In₂S₃ bilayer (α-In₂Se₃ type) with the upper layer fourfold side down on the lower layer fourfold side up, sliding from AcBbA BcCaB to AcBbA CaAbC, ε_biaxial = +2%, registry given bottom first, anions in caps by rev-vdW-DF2 (remark: not checked against measurements) -> second-order 2D elastic constant C11 of a single sheet 67.1 N/m, second-order 2D elastic constant C12 of a single sheet 26.1 N/m